Simulation summary

Te3As4 (space group No. 166), +2.4% isotropic strain within the (0001) plane by r2SCAN+D3(BJ) (remark: doubtful: the average over energy may be far from the value at the Fermi level itself, and can even change the other way) → density of states within about 0.2 eV of the Fermi level 0.087 states/eV per atom
MgGa2SiAs4 (space group No. 5) by SG4 → energy relative to the I-42m order 22.78 meV/atom
GeSi8C3 (space group No. 156) by HSE → density of states within about 0.4 eV of the Fermi level 0.106 states/eV per atom
Zr2ScRu3 (space group No. 71) by r²SCAN → formation energy -0.5 eV/atom
Mg2AlBiO6 (space group No. 146) by DFT-LDA (remark: doubtful: it includes the strain energy of another functional's geometry) → formation energy -2.4 eV/atom
ScNi6Zn (space group No. 187) by r²SCAN → formation energy -0.2 eV/atom
YAlO3 (space group Pnma) by r²SCAN → calculated smallest direct gap 6.259 eV
scheelite-type barium molybdate, uniaxial strain ε = +3% along [100] by PET-MAD-S 1.6 (machine-learned potential) → energy relative to the unstrained cell 2.293 meV/atom, uniaxial stress, positive in tension 1.497 GPa